Computed values

interface of Mg0.1875Zn0.8125O with Mg0.125Zn0.875O, (0001) orientation, at the in-plane lattice constant of ZnO
functional: HSE06 + spin-orbit coupling
conduction-band offset (Mg0.125Zn0.875O minus Mg0.1875Zn0.8125O): -0.0850 eV
calculated band gap of Mg0.1875Zn0.8125O: 2.86 eV
calculated band gap of Mg0.125Zn0.875O: 2.74 eV

MgCu2-type YNi2 (111)/tetragonal CdZnTe2 (100) [zincblende (110)]
functional: r²SCAN+rVV10
shortest interfacial contact distance: 2.44 Å
interfacial dipole: -0.974 eV

hexagonal BN (0001)/rhombohedral RbLaO2 (0001)
functional: r²SCAN+rVV10
interfacial work of separation: 0.188 J m-2
shortest interfacial contact distance: 3.35 Å
interfacial dipole: -0.0246 eV

Pmmn Cu3Sn(100) on Imm2 Cu2GeTe3(121)
functional: r²SCAN+rVV10
interfacial work of separation: 1.05 J m-2
shortest interfacial contact distance: 2.41 Å
work function difference (Cu3Sn minus Cu2GeTe3): 0.368 eV

hexagonal WB2 (0001)/trigonal CaMg2Bi2 (0001)
functional: r²SCAN+rVV10
remark: this method failed a lab check: work of separation
interfacial work of separation: 2.05 J m-2

tetragonal Sn (100)/hexagonal LaZn5 (11-21)
functional: r²SCAN+rVV10
interfacial work of separation: 1.59 J m-2
shortest interfacial contact distance: 2.68 Å
work function difference (Sn minus LaZn5): 0.153 eV

cubic BaF2 (110)/cubic BeSe (110)
functional: r²SCAN+rVV10
interfacial work of separation: 0.619 J m-2
shortest interfacial contact distance: 1.48 Å
interfacial dipole: -2.21 eV

interface of GaAs0.25Sb0.75 with AlAs0.3125Sb0.6875, (001) orientation, at the in-plane lattice constant of In0.8125Ga0.1875P
functional: HSE06 + spin-orbit coupling
conduction-band offset (AlAs0.3125Sb0.6875 minus GaAs0.25Sb0.75): 0.0164 eV
valence-band offset (GaAs0.25Sb0.75 minus AlAs0.3125Sb0.6875): 0.488 eV
calculated band gap of GaAs0.25Sb0.75: 0.682 eV
calculated band gap of AlAs0.3125Sb0.6875: 1.19 eV

trigonal ZrS2 (0001)/tetragonal AgAlS2 (110)
functional: r²SCAN+rVV10 with HSE06 band edges
valence-band offset (ZrS2 minus AgAlS2): -0.240 eV
conduction-band offset (ZrS2 minus AgAlS2): -1.76 eV

Fm-3m Ag(111) on Pnma K2SO4(100)
functional: r²SCAN+rVV10
remark: this method failed a lab check: work of separation
interfacial work of separation: 0.278 J m-2

TiSi2 (001) [Fddd]/trigonal CaMg2As2 (10-11)
functional: r²SCAN+rVV10
shortest interfacial contact distance: 2.52 Å
interfacial dipole: 0.660 eV

rutile-type RuO2 (101)/cubic YB6 (110)
functional: r²SCAN+rVV10
interfacial work of separation: 2.81 J m-2
shortest interfacial contact distance: 1.36 Å
work function difference (RuO2 minus YB6): -0.142 eV

Ti4Sc2O9 in P-3c1
functional: r2SCAN
calculated band-gap energy: 0.00 eV

rhombohedral Bi2Te2Se (0001)/rhombohedral Ge4As2Te7 (0001)
functional: r²SCAN+rVV10
interfacial work of separation: 0.324 J m-2
shortest interfacial contact distance: 3.92 Å
interfacial dipole: -0.0613 eV

Ni (111) coating on NaTaO3 (010) (orthorhombic perovskite type)
functional: r²SCAN+rVV10
metal–substrate distance: 2.17 Å

P42/mnm TiO2(100) on R3c LiNbO3(11-20)
functional: r²SCAN+rVV10
interfacial work of separation: 2.29 J m-2
shortest interfacial contact distance: 1.82 Å
interfacial dipole: 0.313 eV

orthorhombic Si2N2O (110)/cubic HfO2 (110)
functional: r²SCAN+rVV10 with HSE06 band edges
valence-band offset (Si2N2O minus HfO2): 1.10 eV
conduction-band offset (Si2N2O minus HfO2): 2.32 eV

cubic PbTiO3 (100)/cubic BaSnO3 (110), fit 2
functional: r²SCAN+rVV10 with HSE06 band edges
valence-band offset (PbTiO3 minus BaSnO3): 0.682 eV
conduction-band offset (PbTiO3 minus BaSnO3): 0.805 eV

GaAs0.625Sb0.375/Cd0.5Mg0.5S0.3125Se0.6875 on Hg0.1875Cd0.8125S(110)
functional: HSE06 + spin-orbit coupling
remark: this method failed a lab check: barrier for electrons
conduction-band offset (Cd0.5Mg0.5S0.3125Se0.6875 minus GaAs0.625Sb0.375): 0.130 eV

Aea2 Si2CN4(100) on P212121 ZnO2H2(001)
functional: r²SCAN+rVV10
interfacial work of separation: 1.60 J m-2
shortest interfacial contact distance: 1.64 Å
interfacial dipole: 0.365 eV

P63/mmc MnSb(10-10) on R-3m Ca2AsI(10-14)
functional: r²SCAN+rVV10 with HSE06 band edges
remark: this method failed a lab check: a barrier's change between two metals on one substrate
n-type barrier height: 1.14 eV
p-type barrier height: 0.964 eV

Im-3m Fe(111) on P-31m InSiTe3(0001)
functional: r²SCAN+rVV10
shortest interfacial contact distance: 2.19 Å
interfacial dipole: -0.966 eV

cubic Ca (111)/cubic ThO2 (111), fit 2
functional: r²SCAN+rVV10
shortest interfacial contact distance: 2.29 Å
interfacial dipole: 1.18 eV

Ni2Si in Pnma
functional: r2SCAN
bulk modulus B0: 215 GPa
experiment: bulk modulus 147 GPa (Pbnm, third-order Birch-Murnaghan fit to 75 GPa, X-ray diffraction)

CsCl-type ErMg (100)/hexagonal WC (10-11)
functional: r²SCAN+rVV10
interfacial work of separation: 4.02 J m-2
shortest interfacial contact distance: 2.43 Å
work function difference (ErMg minus WC): -1.11 eV

1L-PtTe2 on a NiSi2 (110) electrode
functional: r²SCAN+rVV10 with HSE06 band edges
remark: this method failed a lab check: a barrier's change between two contacts, against spectra
n-type barrier height: 0.817 eV
p-type barrier height: -0.166 eV

monoclinic ZrTe3 (001) on top of orthorhombic perovskite YScO3 (001)
functional: r²SCAN+rVV10 with HSE06 band edges
remark: this method failed a lab check: a barrier's change between two metals on one substrate
n-type barrier height: 4.76 eV
p-type barrier height: 1.55 eV

fcc Cu (110) on top of monoclinic ScNbO4 (010), fit 4
functional: r²SCAN+rVV10 with HSE06 band edges
remark: this method failed a lab check: a barrier's change between two metals on one substrate
n-type barrier height: 0.867 eV
p-type barrier height: 4.27 eV

tetragonal TaMoN (001)/cubic FeSi (100)
functional: r²SCAN+rVV10
remark: this method failed a lab check: work of separation
interfacial work of separation: 3.14 J m-2

rhombohedral AlF3 (10-14)/tetragonal CaO2 (001)
functional: r²SCAN+rVV10 with HSE06 band edges
valence-band offset (AlF3 minus CaO2): -5.76 eV
conduction-band offset (AlF3 minus CaO2): -0.128 eV

P63/mmc C(0001) on R-3m CsICl2(01-12), fit 3
functional: r²SCAN+rVV10
shortest interfacial contact distance: 3.20 Å
interfacial dipole: -0.195 eV

tetragonal InGaAs2 (100) [zincblende (110)]/cubic CdSe (110)
functional: r²SCAN+rVV10
interfacial work of separation: 1.17 J m-2
shortest interfacial contact distance: 2.49 Å
interfacial dipole: -0.0348 eV